First-principles data

| compound | symmetry | functional | remark | energy of formation [eV/atom] |
|---|---|---|---|---|
| ordered Sn0.2Si0.8C | P3m1 | MACE-MPA-0+D3(BJ) (machine-learned potential) | - | -0.03 |
| SrBi2Mn2O8 | R-3 | PBE+U | - | -1.76 |
| Zr3MoN2 | Imm2 | r²SCAN | doubtful: it includes the strain energy of another functional's geometry | -1.12 |
| As2Se | I41/amd | GGA-PBEsol | - | 0.04 |